First-principles data

r²SCAN, of the electrons alone, at long wavelengths gives Cs2W3O12Te (P6_3) a refractive index of 2.023 and a birefringence of 0.159.
r²SCAN, of the electrons alone, at long wavelengths gives Nd8Ti8O19Se9 (P4/mmm) a refractive index of 2.674 and a birefringence of 0.166.
r²SCAN, of the electrons alone, at long wavelengths gives BaKP (P-62m) a refractive index of 2.637 and a birefringence of 0.044.
r²SCAN, of the electrons alone, at long wavelengths gives CdBiO2Cl (P2_1/m) a refractive index of 2.095 and a birefringence of 0.125.